First-principles data

1. perovskite CaTiO3:Sr,Hf (1 Sr_Ca + 1 Hf_Ti per 8 f.u.), one quasi-random cell, stress-free, space group P1, pseudocubic axes a ≤ b ≤ c: PBEsol on r2SCAN+rVV10 geometries (remark: not checked against measurements) mean Born dynamical charge of calcium in the a direction 2.43 e, bb component of the Born effective charge tensor averaged over Ca sites 2.44 e, site-averaged BEC of Ca along c 2.49 e, mean Born dynamical charge of strontium in the a direction 2.45 e, bb component of the Born effective charge tensor averaged over Sr sites 2.63 e, site-averaged BEC of Sr along c 2.34 e
2. Pt(111)-(2×2)-O (θ = 1/4, fcc sites), O atom (in OH; bonded to H, and to Pt of the surface) of reacted acetic acid (split into C2H3O (on O and Pt) and OH (on Pt)), coverage 0.94 per nm²: PBEsol ΔSCF on r2SCAN+rVV10 geometries (remark: other products may be lower) EB(O 1s) (EF = 0, calibrated to one experimental line) 529.50 eV
3. Mo((CH3)3CN)2Cl2* → Mo((CH3)3CN)Cl2* + (CH3)3CN* over Mo(110) at 11.4 preadsorbed O per nm², 1.75 nm² cell: harmonic transition-state theory on rev-vdW-DF2 (remark: this method missed its lab check on clean surfaces' barriers; the layer rearranges into a higher form than its reference, and a lower one may exist; it may split as it lands; the layer has a lower arrangement that the search missed; may be too fast, as any rise to the separated fragments isn't counted) log10 of the forward rate constant in s⁻¹ at 200 °C 3.5, log10 of the forward rate constant in s⁻¹ at 300 °C 5.3, log10 of the forward rate constant in s⁻¹ at 400 °C 6.5
4. clean (001)-oriented monoclinic HfO2 surface, surface O atom (bonded to 2 Hf, and to Ga of the adsorbate; level with the adsorbate-free surface's top heavy atom) beside intact adsorbed GaEt3, coverage 0.95 per nm²: HSE06 ΔSCF on r2SCAN+rVV10 geometries (remark: its lab check passed, but had no case like this; the surface is metastable, as it has a lower form) O 1s core-level binding energy (CLBE, from the surface's pre-adsorption vacuum level, aligned to one measured peak) 535.65 eV, XPS chemical shift of O 1s from the substrate component -0.40 eV
5. 1L-GeS in the SnS-type phase, at -1% biaxial strain, in a form that is relaxed from a start with the two planes slid opposite ways, and the metals close together between the chalcogens, on the polar form's lattice: GGA-PBEsol (remark: not checked against measurements) E − E_polar 85.65 meV per 4-atom cell
6. amorphous In-Zn-O with In:Zn = 1:2, O atom (bonded to 2 In and 1 Zn; 3.02 Å from the defect) at an O vacancy (charge +2; the missing O was bonded to 2 In and 2 Zn; nearest metals Zn at 2.2 Å, In at 2.5 Å, In at 2.6 Å, Zn at 2.7 Å and Zn at 3.1 Å): r²SCAN (remark: such values missed their lab check; a learned potential made the glass) ¹⁷O quadrupolar coupling constant C_Q 4.38 MHz, EFG tensor asymmetry 0.46
7. rutile O2Sn (P42/mnm), Cr(Sn) defect, in its lowest form at each charge: HSE (remark: the supercell may bias an open shell's anisotropy; not checked against measurements) minimum principal component of the elastic dipole tensor for q = 0 (positive = expansive) -12.8 eV, intermediate eigenvalue of the elastic dipole tensor in charge state 0 (positive for lattice expansion) -11.5 eV, maximum eigenvalue of the elastic dipole tensor Pij for q = 0 (positive = expansive) -9.3 eV
8. W(110)/amorphous Al2O3/W(110) with an excess of 6.2 O atoms nm⁻², O atom (bonded to 1 Si at 1.66 Å and 3 Al at 1.96 to 2.05 Å; bonded to the added Si; 3.2 Å into the amorphous Al2O3 from the electrode's outer plane) at Si on Al's site (3.1 Å into the amorphous Al2O3 from the electrode's outer plane) in a stack: r²SCAN (remark: one small model of the interface; the stack has a lower, rebuilt form; includes a wider rearrangement of the stack) ground-state Bader charge of O -1.75 e, on-site electron population difference, core-hole state minus ground state, in bands within ~1 eV of EF 0.00
9. In vacancy with 3 added H atoms near the amorphous HfO2/amorphous In2O3 interface, 3.0 Å into the amorphous In2O3 from interface 1: HSE (remark: one site in one model; a metastable level; the glass itself may hold the carrier; includes a wider rearrangement of the stack; this method missed its lab check) E(+4/+3) − EV, with EV of amorphous In2O3 0.72 eV
10. bare Cu(111), As atom (bonded to 3 C, and to Cu of the surface) of intact adsorbed AsMe3, coverage 1.14 per nm²: r2SCAN+rVV10 internuclear distance of the arsenic-carbon bond 1.95 Å, As–Cu bond length to the surface 2.33 Å, height above the topmost non-hydrogen atom of the adsorbate-free surface 2.4 Å
11. cubic O3Y2, Ca(Y)-N(O) pair, charge -1, spin 1/2, on the Y site with 6 O at a mean 2.28 Å, about C1 symmetry, nucleus: Ca with 5 O at 2.29 to 2.41 Å and 1 N at 2.51 Å, part of the defect, 2.51 Å from the atom with the most spin: HSE (remark: the isotropic part lacks core polarization) ⁴³Ca principal hyperfine constant A1 (smallest in magnitude) -8.40 MHz, ⁴³Ca principal hyperfine constant A2 (middle in magnitude) -8.45 MHz, largest principal ⁴³Ca hyperfine interaction constant by absolute value -18.2 MHz
12. interstitial H in amorphous In-Ga oxide (In:Ga = 1:1), 180-atom sample no. 4: HSE06 + transition-state theory with r2SCAN prefactors (remark: a learned potential made the glass; the activation energy is too high, to judge by measurements) log10(D [cm²/s]) (q = +1, T = 100 °C) -18.0, log10(D [cm²/s]) (q = +1, T = 200 °C) -14.4
13. reaction Mo((CH3)3CN)2(N(CH3)2)2* → Mo((CH3)3CN)2(N(CH3)2)* + N(CH3)2* on Si-terminated tetragonal MoSi2(112) precovered with 4.8 Cl per nm², 1.65 nm² cell: harmonic transition-state theory on r2SCAN+rVV10//rev-vdW-DF2 (remark: the same calculation in rev-vdW-DF2 missed its lab check on clean surfaces' barriers; the surface itself rearranges; the layer rearranges into a higher form than its reference, and a lower one may exist; any barrier to entering the layer is left out; may be too fast, as any rise to the separated fragments isn't counted) log10 of the reactive sticking coefficient at 300 °C, neglecting site blocking by the layer -4.3
14. O added to a threefold-coordinated Si atom (bonded to three C) near the interface of SiO2 with the polar surfaces of 4H-SiC (model 3), 0.7 Å into the 4H-SiC from interface 1, the Si face, (0001), of 4H-SiC against SiO2: HISS (remark: one site in one model; a lower structure may be missing; the passivant also bonds to other atoms; the defect moves or rebonds away from this site; the same calculation in HSE06 missed its lab check) trap energy ET − EV for the +1/0 transition, with EV of 4H-SiC 0.30 eV
15. gaseous Ge(OH)(dmap), name: (1-dimethylamino-2-propoxo)(hydroxo)germanium: G0W0@ωB97X-D3(BJ)//ωB97X-D3(BJ) BE of occupied level 13 (levels counted from the highest, degeneracies grouped) 16.0 eV, BE of occupied level 14 (levels counted from the highest, degeneracies grouped) 16.7 eV, BE of occupied level 15 (levels counted from the highest, degeneracies grouped) 17.8 eV, BE of occupied level 16 (levels counted from the highest, degeneracies grouped) 19.1 eV
16. bare ruthenium (0001) substrate, band of the Si-H stretch of SiH bonded to three Ru (one mode per cell) at the reacting site after the step SiH3* → SiH2* + H* (earlier: SiH4 dissociates at its bond to H), 1.0 nm² cell: r2SCAN+rVV10 (remark: such values missed their lab check in r2SCAN+rVV10; other bonds also changed, which the equation doesn't show; the product may have lower forms) ω_harm 2161 cm-1, anharmonic vibrational frequency in the Morse approximation 2080 cm-1, harmonic wavenumber ν̃ of the deuterated analogue (D instead of H) 1557 cm-1
17. amorphous In-Ga-O with In:Ga = 2:1, O atom (bonded to 2 In and 1 Ga; to 3 In and 1 Ga without the defect; 2.15 Å from the defect) at an O vacancy (charge +2; the missing O was bonded to 2 In and 1 Ga; nearest metals Ga at 2.1 Å, In at 2.3 Å, In at 2.4 Å, In at 3.4 Å and In at 3.6 Å): r²SCAN (remark: not checked against measurements; a learned potential made the glass; without the cell's charged background, about 0.2 eV higher per unit of positive charge; with the core hole its sign may differ) O 1s binding energy shift in the initial-state approximation, relative to the O mean in the pristine film 0.54 eV, initial-state ΔBE(O 1s) vs. the same atom without the defect 0.54 eV
18. Si0.5Ge0.5(100)(2×1) with two Cl per dimer (one on each atom), etch step (*Ge)(*Si)(*SiCl)GeCl + Cl2(g) → (*Ge)(*Si)GeCl2 + *SiCl2 (Cl2 breaking the Ge-Si dimer bond), at the Ge that starts bonded to Cl at 2.16, Si at 2.41, Si at 2.47 and Ge at 2.44 Å, whose 2.47 Å bond breaks, 1.22 nm² cell: r2SCAN+rVV10 (remark: a state is metallic, and so sensitive to the k-mesh; one random arrangement of the alloy) dipole change Δμ per cell along the outward surface normal (TS minus starting surface) -0.15 e Å, transition-state Hirshfeld charge of the reacting germanium atom 0.11 e, transition-state Hirshfeld charge of the reacting silicon atom 0.11 e
19. amorphous In-Ga-Zn-O (In:Ga:Zn = 10:1:1), O atom (bonded to 4 In; 3.82 Å from the defect) at an O vacancy (charge 0; the missing O was bonded to 4 In; nearest metals In at 1.8 Å, In at 2.0 Å, In at 2.4 Å, In at 2.7 Å and In at 3.9 Å): HSE06 on r2SCAN geometries (remark: such values missed their lab check; a learned potential made the glass) ¹⁷O quadrupolar coupling constant C_Q 1.22 MHz
20. amorphous In-Zn-O with In:Zn = 2:1, In atom (bonded to 5 O at 2.07 to 2.22 Å), defect-free, quenched sample 5: HSE06 on r2SCAN geometries (remark: such values missed their lab check, which had only other elements; a learned potential made the glass; the sign means little, as η is near 1) C_Q(¹¹⁵In) 112 MHz
21. CaF2(111), reaction Ca* + F* + CH3OH(g) → Ca(OCH3)* + HF(g) at a top Ca atom (originally bonded to 7 F), 1.52 nm² cell: RPBE//r2SCAN+rVV10 (remark: not checked against measurements) reaction energy of ligand uptake 0.89 eV
22. CH3CH2CH3* → CH3CH2CH2* + H* on the Al-terminated D0₂₃ ZrAl3(110) surface: harmonic transition-state theory on r2SCAN+rVV10//rev-vdW-DF2 (remark: the same calculation in rev-vdW-DF2 missed its lab check on barriers) log10 of the forward rate constant in s⁻¹ at 200 °C -1.4, log10 of the forward rate constant in s⁻¹ at 300 °C 0.9, log10 of the forward rate constant in s⁻¹ at 400 °C 2.5, log10 of the reverse rate coefficient in s⁻¹ per surface site at 300 °C, for unit coverages of the reacting species 2.5, log10 of the reactive sticking coefficient at 300 °C -11.9
23. S replacing a dangling-bond N atom whose three back-bonds go to Ga, near the Al2O3/GaN(0001) interface, 1.3 Å into the GaN from interface 2, the N face, (000-1), of GaN against Al2O3: HSE (remark: one site in one model) shortest bond length of the S atom, to Ga, charge state 0 2.247 Å, atomic charge of S in the intrinsic atomic orbital basis, charge state 0 -0.16 e
24. monoclinic Ga2O3, Te(O) defect, charge +1, spin 1/2, on the O site with 3 Ga at a mean 1.91 Å, about Cs symmetry, nucleus: Ga with 4 O at 1.82 to 1.89 Å, 3.12 Å from the atom with the most spin, mean of 2 alike: PBEsol on HSE06 geometries (remark: this charge is never the stable one; the isotropic part lacks core polarization) isotropic hf interaction constant a of ⁶⁹Ga -19.9 MHz, b(⁶⁹Ga) (axial hf term, A∥ = a + 2b) 1.02 MHz